First-principles data

formula; system; functional; remark; binding energy offset of the tantalum 4f7/2 photoemission peak from the substrate's own peak [eV]
distorted cubic TaN(100) without adsorbates; "surface Ta atom (bonded to 5 N, and to F of the adsorbate; 0.7 Å below the adsorbate-free surface's top heavy atom) beside intact adsorbed hexafluorobutadiene, coverage = 0.65/nm2"; RPBE ΔSCF on r2SCAN+rVV10 geometries; "its lab check passed, but had no case like this; the thin slab distorts; the surface is metastable, as it has a lower form; the slab is probably too thin, so it may be 0.4 eV off; at best metastable, as a reacted form is lower"; 0.00